DFT results

r²SCAN gives SiGe3O8 [P2/m] a density of 5.804 g/cm³, a mean distance to the nearest neighbour of 1.833 Å, a lattice constant a of 4.350 Å, a lattice constant b of 2.821 Å, a lattice constant c of 8.720 Å and a β of the conventional cell of 90.36 °.
r²SCAN predicts that SrGeTe2 [R-3m] has a density of 5.320 g/cm³, a mean distance to the nearest neighbour of 3.132 Å, a lattice constant a of 4.485 Å, a lattice constant c of 22.34 Å and a mean distance from the Sr site to its 6 nearest neighbours of 3.317 Å.
r²SCAN gives ZrIr2In [Fm-3m, no. 225] a density of 14.16 g/cm³, a mean distance to the nearest neighbour of 2.822 Å, a lattice constant a of 6.518 Å and a mean distance from the Zr site to its 8 nearest neighbours of 2.822 Å.
r²SCAN predicts that Ti6GaO [R-3, no. 148] has a density of 5.150 g/cm³, a mean distance to the nearest neighbour of 2.169 Å, a lattice constant a of 7.773 Å, a lattice constant c of 6.894 Å and a mean distance from the O site to its 6 nearest neighbours of 2.080 Å.
r²SCAN predicts that Ca2N2Se [C2/c, no. 15] has a density of 3.318 g/cm³ and a mean distance to the nearest neighbour of 2.018 Å.
r²SCAN gives Ba2MgO2I2 [I4/mmm, no. 139] a density of 5.197 g/cm³, a mean distance to the nearest neighbour of 2.687 Å, a lattice constant a of 4.311 Å, a lattice constant c of 20.10 Å and a mean distance from the O site to its 2 nearest neighbours of 2.156 Å.
r²SCAN predicts that Sb2SO6 [C2/c] has a density of 4.810 g/cm³, a mean distance to the nearest neighbour of 1.703 Å and a lattice constant a of 13.25 Å. In experiments on Sb2SO6 (phase not stated), the density is 4.89 g/cm³ (298 K).
r²SCAN predicts that Cr2FeIr9 [P-3m1] has a density of 18.97 g/cm³, a mean distance to the nearest neighbour of 2.677 Å, a lattice constant a of 5.385 Å, a lattice constant c of 6.588 Å, a mean distance from Fe to its 12 nearest neighbours of 2.694 Å and a mean distance from Cr to its 12 nearest neighbours of 2.690 Å.